DFT results

Crystal & Symmetry & Method & Unsigned on-site spin magnetic moment (Np, w/ SOC) [μ_B] \\
\hline
monoclinic InNpI$_6$ & C2, no. 5 & r2SCAN+rVV10 & 3.70 \\